GeSi3 (space group P-4m2), interstitial Ru, an ordered alloy; DFT (r2SCAN) (remark: the spin is unsure; a lower state may be missing); unpaired electrons (charge +1) 1; unpaired electrons (charge 0) 2; local moment on the Ru atom (charge +1, in its PAW sphere) 0.60 μB; local moment on the Ru atom (charge 0, in its PAW sphere) 1.09 μB
alpha-Si3N4 (space group P31c), Ir on Si's site, on the 6c site with 4 N neighbours at a mean 1.74 Å; DFT (r2SCAN) (remark: the spin is unsure); unpaired electrons (charge +2) 1; unpaired electrons (charge +1) 0.0; unpaired electrons (charge 0) 1; unpaired electrons (charge -2) 1; unpaired electrons (charge -3) 0.0; unpaired electrons (charge -4) 1
2H-molybdenum ditelluride, Hf-on-Mo substitution (HfMo); r2SCAN+rVV10 (remark: the spin is unsure); unpaired electrons (charge -1) 1; unpaired electrons (charge -2) 0.0; local moment on the Hf atom (charge -1, in its PAW sphere) 0.06 μB
zinc-blende boron phosphide (space group F-43m, No. 216), Ta in an interstitial position (Ta_i); DFT (r2SCAN) (remark: the spin is unsure; a lower state may be missing); unpaired electrons (charge +2) 1; unpaired electrons (charge +1) 0.0; unpaired electrons (charge 0) 1; unpaired electrons (charge -1) 0.0; local moment on the Ta atom (charge +2, in its PAW sphere) 0.28 μB; local moment on the Ta atom (charge 0, in its PAW sphere) 0.19 μB
monoclinic zirconium dioxide, Ag in an interstitial position (Ag_i); DFT (r2SCAN) (remark: the spin is unsure; a lower state may be missing); unpaired electrons (charge +3) 0.0; unpaired electrons (charge +2) 1; unpaired electrons (charge +1) 0.0; unpaired electrons (charge -1) 0.0; local moment on the Ag atom (charge +2, in its PAW sphere) 0.37 μB
sinoite (disilicon dinitride oxide), Ni-on-Si substitution (NiSi); DFT (r2SCAN); unpaired electrons (charge -1) 3; unpaired electrons (charge -2) 2; unpaired electrons (charge -3) 1; local moment on the Ni atom (charge -1, in its PAW sphere) 1.88 μB; local moment on the Ni atom (charge -2, in its PAW sphere) 1.59 μB; local moment on the Ni atom (charge -3, in its PAW sphere) 1.01 μB
B-tantala (space group C2/c, No. 15), F in an interstitial position (F_i); DFT (r2SCAN) (remark: the spin is unsure; a lower state may be missing); unpaired electrons (charge -1) 0.0
zinc telluride, B-on-Te substitution (BTe); r2SCAN+rVV10 (remark: the spin is unsure); unpaired electrons (charge -2) 1; unpaired electrons (charge -3) 0.0; local moment on the B atom (charge -2, in its PAW sphere) 0.21 μB
2H-molybdenum diselenide, Ru-on-Mo substitution (RuMo); r2SCAN+rVV10 (remark: the spin is unsure); unpaired electrons (charge +2) 0.0; unpaired electrons (charge +1) 1; unpaired electrons (charge 0) 0.0; unpaired electrons (charge -1) 1; local moment on the Ru atom (charge +1, in its PAW sphere) 0.30 μB; local moment on the Ru atom (charge -1, in its PAW sphere) 0.28 μB
InAl7N8 (space group Cm, No. 8), O in an interstitial position (O_i), atomically ordered alloy; DFT (r2SCAN) (remark: the spin is unsure; a lower state may be missing); unpaired electrons (charge +1) 1; unpaired electrons (charge 0) 0.0; unpaired electrons (charge -2) 0.0; local moment on the O atom (charge +1, in its PAW sphere) 0.09 μB
2H-WS2 (space group P63/mmc), F on S's site; r2SCAN+rVV10; unpaired electrons (charge +1) 0.0; unpaired electrons (charge 0) 1; unpaired electrons (charge -1) 0.0; local moment on the F atom (charge 0, in its PAW sphere) 0.05 μB
silicon carbodiimide nitride (space group Aea2, No. 41), P-on-N substitution (PN), substitutional site 8b, coordination number 1 with C ligands, mean bond length at the site 1.21 Å; DFT (r2SCAN); unpaired electrons (charge +2) 0.0; unpaired electrons (charge +1) 1; unpaired electrons (charge 0) 0.0; local moment on the P atom (charge +1, in its PAW sphere) 0.30 μB
In3AlAs4 (space group P-43m, No. 215), Ta-on-Al substitution (TaAl), atomically ordered alloy; r2SCAN+rVV10 (remark: the spin is unsure); unpaired electrons (charge +2) 0.0; unpaired electrons (charge +1) 1; unpaired electrons (charge 0) 2; local moment on the Ta atom (charge +1, in its PAW sphere) 0.62 μB; local moment on the Ta atom (charge 0, in its PAW sphere) 1.15 μB
alpha-tin monoxide (space group P4/nmm, No. 129), Zr-on-Sn substitution (ZrSn); r2SCAN+rVV10 (remark: the spin is unsure); unpaired electrons (charge +1) 1; local moment on the Zr atom (charge +1, in its PAW sphere) 0.32 μB
ScAl7N8 (space group Cm, No. 8), Sn-on-Sc substitution (SnSc), atomically ordered alloy; DFT (r2SCAN); unpaired electrons (charge +1) 0.0; unpaired electrons (charge 0) 1; unpaired electrons (charge -1) 0.0
alpha-tellurium dioxide (space group P41212, No. 92), P-on-Te substitution (PTe); DFT (r2SCAN); unpaired electrons (charge +1) 0.0; unpaired electrons (charge 0) 1; unpaired electrons (charge -1) 0.0; local moment on the P atom (charge 0, in its PAW sphere) 0.01 μB
ferroelectric lithium tantalate (space group R3c, No. 161), As-on-Ta substitution (AsTa); DFT (r2SCAN) (remark: the spin is unsure); unpaired electrons (charge +1) 1; unpaired electrons (charge 0) 0.0; unpaired electrons (charge -2) 0.0
h-boron nitride (space group P63/mmc, No. 194), Ru-on-B substitution (RuB); r2SCAN+rVV10 (remark: the spin is unsure); unpaired electrons (charge +2) 1; unpaired electrons (charge +1) 0.0; unpaired electrons (charge 0) 1; unpaired electrons (charge -1) 0.0; unpaired electrons (charge -2) 1; local moment on the Ru atom (charge +2, in its PAW sphere) 0.52 μB
YAl3N4 (space group Cm, No. 8), Fe-on-Y substitution (FeY), atomically ordered alloy; DFT (r2SCAN); unpaired electrons (charge +2) 3; unpaired electrons (charge +1) 4; unpaired electrons (charge 0) 5; unpaired electrons (charge -1) 4; local moment on the Fe atom (charge +2, in its PAW sphere) 2.65 μB; local moment on the Fe atom (charge +1, in its PAW sphere) 3.31 μB
rhombohedral BTO (space group R3m, No. 160), B in an interstitial position (B_i); DFT (r2SCAN) (remark: a lower state may be missing); unpaired electrons (charge +3) 0.0; unpaired electrons (charge +2) 1
rutile germania, Si-on-Ge substitution (SiGe); DFT (r2SCAN); unpaired electrons (charge +1) 1; unpaired electrons (charge 0) 0.0
α-AlF3 (space group R-3c), Si on F's site; DFT (r2SCAN); unpaired electrons (charge -3) 0.0; local moment on the Si atom (charge +2, in its PAW sphere) 0.22 μB; local moment on the Si atom (charge 0, in its PAW sphere) 0.32 μB; local moment on the Si atom (charge -2, in its PAW sphere) 0.28 μB
alpha-aluminum oxide (space group R-3c, No. 167), Si-on-O substitution (SiO); DFT (r2SCAN); unpaired electrons (charge -2) 0.0; local moment on the Si atom (charge +3, in its PAW sphere) 0.27 μB; local moment on the Si atom (charge +1, in its PAW sphere) 0.26 μB; local moment on the Si atom (charge -1, in its PAW sphere) 0.26 μB
2H-tungsten diselenide, Ce-on-W substitution (CeW); r2SCAN+rVV10 (remark: the spin is unsure); unpaired electrons (charge -1) 1; unpaired electrons (charge -2) 0.0; local moment on the Ce atom (charge -1, in its PAW sphere) 0.11 μB
4H-silicon carbide (space group P63mc, No. 186), Ti in an interstitial position (Ti_i); DFT (r2SCAN) (remark: the spin is unsure; a lower state may be missing); unpaired electrons (charge +4) 0.0; unpaired electrons (charge +3) 1; unpaired electrons (charge +2) 2; unpaired electrons (charge +1) 3; unpaired electrons (charge 0) 2; local moment on the Ti atom (charge +3, in its PAW sphere) 0.62 μB
WO3 (space group P21/c), Hf on W's site; DFT (r2SCAN); unpaired electrons (charge +2) 0.0; unpaired electrons (charge +1) 1; unpaired electrons (charge 0) 0.0; unpaired electrons (charge -2) 0.0
bixbyite In2O3 (space group Ia-3), Pb on In's site, on the 24d site with 6 O neighbours at a mean 2.19 Å; DFT (r2SCAN); unpaired electrons (charge +1) 0.0; unpaired electrons (charge 0) 1
anatase titanium dioxide (space group I41/amd, No. 141), Be-on-Ti substitution (BeTi); DFT (r2SCAN) (remark: the spin is unsure); unpaired electrons (charge +4) 2; unpaired electrons (charge +1) 1; unpaired electrons (charge 0) 0.0; unpaired electrons (charge -2) 0.0
γ-indium monoselenide (space group R3m, No. 160), Ti in an interstitial position (Ti_i); r2SCAN+rVV10 (remark: the spin is unsure; a lower state may be missing); unpaired electrons (charge +2) 2; unpaired electrons (charge +1) 3; local moment on the Ti atom (charge +2, in its PAW sphere) 1.59 μB; local moment on the Ti atom (charge +1, in its PAW sphere) 1.83 μB
gallium antimonide, Fe-on-Ga substitution (FeGa); r2SCAN+rVV10; unpaired electrons (charge -1) 4; local moment on the Fe atom (charge -1, in its PAW sphere) 3.20 μB
hafnon (hafnium silicate), Ru in an interstitial position (Ru_i); DFT (r2SCAN) (remark: the spin is unsure; a lower state may be missing); unpaired electrons (charge +4) 2; unpaired electrons (charge +3) 1; unpaired electrons (charge +2) 0.0; unpaired electrons (charge +1) 1; unpaired electrons (charge 0) 0.0; unpaired electrons (charge -2) 0.0
α-antimony(III) telluride, Ru in an interstitial position (Ru_i); r2SCAN+rVV10 (remark: the spin is unsure; a lower state may be missing); unpaired electrons (charge +1) 1; unpaired electrons (charge -2) 0.0; local moment on the Ru atom (charge +1, in its PAW sphere) 0.44 μB